Simulation summary

gaseous HfFCl, name: chlorofluorohafnium by B2GP-PLYP-D3(BJ)//ωB97X-D3(BJ) (remark: not checked against measurements) → ionisation energy (vertical) 7.95 eV, adiabatic ionization energy 7.54 eV, E(neutral) − E(anion) with both at the neutral equilibrium geometry 0.98 eV, adiabatic electron affinity (EA_a) 1.15 eV, anion vertical detachment energy 1.37 eV
gaseous ZnF(NH2), name: amidofluorozinc by CCSD(T)//ωB97X-D3(BJ) (remark: not checked against measurements) → ionisation energy (vertical) 10.06 eV, adiabatic ionization energy 9.61 eV, adiabatic electron affinity (EA_a) 0.20 eV, anion vertical detachment energy 1.34 eV
gaseous FeH(CO)2, name: dicarbonylhydridoiron by B2GP-PLYP-D3(BJ)//ωB97X-D3(BJ) (remark: not checked against measurements; a ground state's spin is unsure; spin-contaminated) → ionisation energy (vertical) 7.89 eV, E(neutral) − E(anion) with both at the neutral equilibrium geometry 0.64 eV, adiabatic electron affinity (EA_a) 1.61 eV
gaseous GeBr3, name: tribromogermyl radical by PBE0-D3(BJ)//ωB97X-D3(BJ) (remark: not checked against measurements) → ionisation energy (vertical) 9.05 eV, adiabatic ionization energy 8.14 eV, E(neutral) − E(anion) with both at the neutral equilibrium geometry 2.93 eV, adiabatic electron affinity (EA_a) 3.74 eV, anion vertical detachment energy 4.23 eV
gaseous WO2(OMe), name: methoxodioxotungsten by ωB97M-V//ωB97X-D3(BJ) (remark: not checked against measurements) → ionisation energy (vertical) 9.42 eV, adiabatic ionization energy 8.85 eV, E(neutral) − E(anion) with both at the neutral equilibrium geometry 1.91 eV, adiabatic electron affinity (EA_a) 2.10 eV, anion vertical detachment energy 2.27 eV
gaseous Ba(OH)2, name: dihydroxobarium by B2GP-PLYP-D3(BJ)//ωB97X-D3(BJ) (remark: not checked against measurements; an electronic state is unsure) → ionisation energy (vertical) 9.32 eV
gaseous SiMe(NHMe), name: methyl(methylamido)silicon by r²SCAN-D4//ωB97X-D3(BJ) (remark: not checked against measurements) → ionisation energy (vertical) 7.95 eV, adiabatic ionization energy 7.49 eV
gaseous Ni(CO)3(py), name: tricarbonyl(pyridine)nickel by B2GP-PLYP-D3(BJ)//ωB97X-D3(BJ) (remark: not checked against measurements; the double hybrid and the other functionals disagree) → ionisation energy (vertical) 9.19 eV, adiabatic ionization energy 8.82 eV
gaseous CHBr3, name: tribromomethane by CCSD(T)//ωB97X-D3(BJ) → ionisation energy (vertical) 10.41 eV
gaseous Te(SiMe3), name: (trimethylsilyl)tellurium by ωB97M-V//ωB97X-D3(BJ) (remark: not checked against measurements) → ionisation energy (vertical) 8.16 eV, adiabatic ionization energy 7.92 eV, E(neutral) − E(anion) with both at the neutral equilibrium geometry 1.97 eV, adiabatic electron affinity (EA_a) 2.13 eV, anion vertical detachment energy 2.29 eV
gaseous Fe(CO)2(NO)2, name: dicarbonyldinitrosyliron by PBE0-D3(BJ)//ωB97X-D3(BJ) (remark: not checked against measurements) → ionisation energy (vertical) 8.75 eV, adiabatic ionization energy 7.80 eV, E(neutral) − E(anion) with both at the neutral equilibrium geometry 0.96 eV, adiabatic electron affinity (EA_a) 1.78 eV
gaseous HfCl3(NSi2H6), name: trichloro(disilylamido)hafnium by r²SCAN-D4//ωB97X-D3(BJ) (remark: not checked against measurements) → ionisation energy (vertical) 9.76 eV, adiabatic ionization energy 9.26 eV, E(neutral) − E(anion) with both at the neutral equilibrium geometry 0.30 eV, adiabatic electron affinity (EA_a) 0.99 eV, anion vertical detachment energy 2.30 eV
gaseous AlH, name: aluminium monohydride by PBE0-D3(BJ)//ωB97X-D3(BJ) → ionisation energy (vertical) 8.13 eV, adiabatic ionization energy 8.13 eV
gaseous XeF2, name: xenon difluoride by PBE0-D3(BJ)//ωB97X-D3(BJ) (remark: not checked against measurements) → ionisation energy (vertical) 12.23 eV, adiabatic ionization energy 12.20 eV, E(neutral) − E(anion) with both at the neutral equilibrium geometry 0.64 eV, adiabatic electron affinity (EA_a) 2.69 eV, anion vertical detachment energy 4.15 eV
gaseous AsClBr2, name: dibromochloroarsine by PBE0-D3(BJ)//ωB97X-D3(BJ) → ionisation energy (vertical) 10.10 eV
gaseous MoO2FCl, name: chlorofluorodioxomolybdenum by B2GP-PLYP-D3(BJ)//ωB97X-D3(BJ) (remark: not checked against measurements; spin-contaminated) → ionisation energy (vertical) 12.76 eV, adiabatic ionization energy 12.24 eV